DFT results

Cm2Ni2Cu (Immm) by r²SCAN → E_form -0.3 eV atom⁻¹
Al2Au3Pd3 (P-62m) by r²SCAN → E_form -0.5 eV atom⁻¹